Computed values

Formula & Space group & System & Functional & Remark & Initial-state Sc 2p core-level binding energy shift relative to the pristine crystal for an atom 1.6 Å from the defect center [eV] & Initial-state Sc 2p core-level binding energy shift relative to the pristine crystal for an atom 1.7 Å from the defect center [eV] & Initial-state Sc 2p core-level binding energy shift relative to the pristine crystal for an atom 2.8 Å from the defect center [eV] & Initial-state Sc 2p BE shift vs. pristine bulk (one atom at 3.0 Å from the defect center, lower-valued of 2 distinct environments there) [eV] & Initial-state ΔEB(Sc 2p) w.r.t. perfect crystal (one atom at r = 3.0 Å from defect center, higher-valued of 2 site types at this r) [eV] & Initial-state Sc 2p core-level binding energy shift relative to the pristine crystal for an atom 3.2 Å from the defect center [eV] \\
\hline
cubic Sc₂O₃ & Ia-3 & N(O)-V(O) associate, q = -1 & r2SCAN & such values missed their lab check, which had only other elements & -0.76 & -1.06 & -0.66 & -0.68 & -0.59 & -0.42 \\